- ordered InSe$_{0.5}$S$_{0.5}$ in R3m, 2D slab, 4 layers thick: PBE+D3(BJ) (remark: doubtful) ionization potential 5.28 eV
- cubic diamond (C), (111) surface, 14.4 Å layer with hydrogen surface passivation: GGA-PBE ionization potential 3.52 eV
- ordered AlP$_{0.5}$As$_{0.5}$ in P3m1, (11$\bar{2}$0) surface, 7.9 Å slab: GGA-PBEsol ionization potential 5.70 eV
- ordered Hf$_{0.5}$Ti$_{0.5}$O$_{2}$ in P$\bar{4}$2$_{1}$m, (100) surface, 4.7 Å slab: LDA ionization potential 8.11 eV